The complex formed by a missing O atom and N at the O position (v(O)–N(O)) in rutile SnO₂ (ground-state configuration in each charge state) was studied in DD-r²SCAN (remark: not checked against measurements), where its relaxation volume for q = +1, EF at the VBM equals 2.9 Å^3, its charge-state +1 relaxation volume, Fermi level pinned to the conduction band edge equals 11.5 Å^3, its dΔE_f/dε for (001) in-plane biaxial strain (positive in tension), q = +1, εF = 0 at the VBM equals -17 meV/% and its strain derivative of the defect formation energy under uniaxial tension along [100], charge state +1, Fermi level at the VBM equals -3 meV/%. Within r2SCAN meta-GGA, H diffusing interstitially in Ta₂C (space group P3̄m1, #164) (highest saddle point along the three-dimensional migration path, H with 1 C in its first coordination shell) (remark: rough, from a coarse k-mesh) is found to have a relaxation volume ΔV_rel of 3.2 Å^3. Within r2SCAN meta-GGA, the complex formed by a missing Zn atom and N at the O position (v(Zn)–N(O)) in wurtzite ZnO (space group P6₃mc, #186) (ground-state configuration in each charge state) (remark: not checked against measurements) is found to have a relaxation volume for q = -2, EF at the VBM of 0.9 Å^3, a charge-state -2 relaxation volume, Fermi level pinned to the conduction band edge of -2.4 Å^3, a dΔE_f/dε for (001) in-plane biaxial strain (positive in tension), q = -2, εF = 0 at the VBM of 4 meV/%, a strain derivative of the defect formation energy for uniaxial stress along [100] (tensile strain positive), charge state -2, EF at the VBM, minimum over defect orientations of -13 meV/% and a max. dE_f/dε over orientations (uniaxial stress ∥ [100], tensile ε > 0, q = -2, EF = E_VBM) of 8 meV/%. Within HSE06 hybrid DFT, the complex formed by an interstitial F atom and an interstitial C atom (Fᵢ–Cᵢ) in diamond cubic Si (space group Fd3̄m, #227) (ground-state configuration in each charge state) is found to have a relaxation volume for q = -1, EF at the VBM of 13.8 Å^3, a charge-state -1 relaxation volume, Fermi level pinned to the conduction band edge of 16.6 Å^3, a min. slope of formation energy vs. (001) biaxial tensile strain across orientational variants of the defect, q = -1, EF = VBM of -193 meV/%, a biaxial strain coefficient of the defect formation energy ((001) plane, tensile positive), highest value over all orientations, charge state -1, Fermi energy at the valence-band edge of 69 meV/%, a strain derivative of the defect formation energy for uniaxial stress along [110] (tensile strain positive), charge state -1, EF at the VBM, minimum over defect orientations of -117 meV/% and a max. dE_f/dε over orientations (uniaxial stress ∥ [110], tensile ε > 0, q = -1, EF = E_VBM) of 70 meV/%. An interstitial Cl atom (Clᵢ) in Al₂Ti (space group Cmmm, #65) (with lattice parameters ordered a < b) was studied in r2SCAN meta-GGA (remark: a host atom left its site as it relaxed), where its ΔV_rel, 216-site supercell equals 25.2 Å^3, its minimum interatomic distance between the defect atom and Al equals 2.15 Å and its Bader charge on the Cl point-defect atom equals -1.43 e. Within GGA-PBEsol, Fe at the Ni position (Fe(Ni)) in CsCl-type NiAl (remark: not checked against measurements) is found to have a relaxation volume ΔV_rel of -0.6 Å^3, a solute local moment of 0.0 μB, a ΔM_tot (defective minus pristine cell) of 0.0 μB, a rate of change of formation energy with (001) in-plane biaxial tensile strain of 5 meV/% and a dE_f/dε (uniaxial stress ∥ [100], tensile ε > 0) of 1 meV/%. Within r2SCAN meta-GGA, a missing Al atom (v(Al)) in Al₃Y (space group P6₃/mmc, #194) is found to have a ΔV_rel, 96-site supercell of -2.2 Å^3. Ir on Si's site in 3C-SiC (space group F-43m) (in its lowest form at each charge) was studied in DD-r²SCAN (remark: not checked against measurements), where its relaxation volume in charge state 0 equals 6.0 Å^3, its lower bound over defect orientations of the formation energy change per unit tensile biaxial strain in the (001) plane, defect charge 0 equals -146 meV/%, its max. slope of formation energy vs. (001) biaxial tensile strain across orientational variants of the defect, charge 0 equals -63 meV/%, its strain derivative of the defect formation energy for uniaxial stress along [110] (tensile strain positive), charge state 0, minimum over defect orientations equals -78 meV/% and its rate of change of the formation energy with uniaxial-stress tensile strain along [110], q = 0, highest value over orientations equals -33 meV/%. Within GGA-PBEsol, an interstitial B atom (Bᵢ) in Rh (space group Fm3̄m, #225) (at the energy minimum of the migration path) (remark: this method missed its lab check) is found to have a relaxation volume ΔV_rel of 8.6 Å^3. Within r2SCAN meta-GGA, interstitial Pd (Pdᵢ) in Pd₂Si (space group P6̄2m, #189) (remark: the crystal distorts easily, so it may depend on the cell; a host atom left its site as it relaxed; may depend on the cell's size; another form has nearly the same energy) is found to have a ΔV_rel, 180-site supercell of 19.1 Å^3, a minimum interatomic distance between the defect atom and Si of 2.41 Å and a Bader charge on the Pd point-defect atom of -0.40 e. An As-on-B antisite (As(B)) in cubic BAs (ground-state configuration in each charge state) was studied in DD-r²SCAN (remark: not checked against measurements), where its relaxation volume for q = +2, EF at the VBM equals 17.2 Å^3, its charge-state +2 relaxation volume, Fermi level pinned to the conduction band edge equals 15.2 Å^3, its dΔE_f/dε for (001) in-plane biaxial strain (positive in tension), q = +2, εF = 0 at the VBM equals -240 meV/% and its strain derivative of the defect formation energy under uniaxial tension along [110], charge state +2, Fermi level at the VBM equals -118 meV/%. Fe on Si's site in Si2N2O (space group Cmc21) (in its lowest form at each charge) was studied in DD-r²SCAN (remark: not checked against measurements), where its relaxation volume for q = -1, EF at the VBM equals 11.5 Å^3 and its charge-state -1 relaxation volume, Fermi level pinned to the conduction band edge equals 1.4 Å^3. Mn at the Ti position (Mn(Ti)) in anatase (TiO₂) (ground-state configuration in each charge state) was studied in HSE06 hybrid DFT (remark: not checked against measurements), where its relaxation volume for q = -2, EF at the VBM equals 7.7 Å^3 and its charge-state -2 relaxation volume, Fermi level pinned to the conduction band edge equals 8.1 Å^3. Within r2SCAN meta-GGA, a missing Pt atom (v(Pt)) in Pt₂Al₃ (space group P3̄m1, #164) is found to have a ΔV_rel, 180-site supercell of -3.8 Å^3 and a distance from the vacancy to the nearest Al atom of 2.46 Å. The complex formed by an interstitial H atom and a missing La atom (Hᵢ–v(La)) in hexagonal La₂O₃ (space group P3̄m1, #164) (ground-state configuration in each charge state) was studied in HSE06 hybrid DFT (remark: the pair may not be bound; an unsure charge correction; not checked against measurements), where its relaxation volume for q = -4, EF at the VBM equals 19.6 Å^3 and its charge-state -4 relaxation volume, Fermi level pinned to the conduction band edge equals 16.2 Å^3. Within HSE06 hybrid DFT, the complex formed by an interstitial H atom and C at the O position (Hᵢ–C(O)) in monoclinic ZrO₂ (ground-state configuration in each charge state) (remark: not checked against measurements) is found to have a relaxation volume for q = +1, EF at the VBM of 2.4 Å^3, a charge-state +1 relaxation volume, Fermi level pinned to the conduction band edge of 1.9 Å^3, a dΔE_f/dε for (001) in-plane biaxial strain (positive in tension), q = +1, εF = 0 at the VBM of -96 meV/% and a strain derivative of the defect formation energy under uniaxial tension along [100], charge state +1, Fermi level at the VBM of 0 meV/%.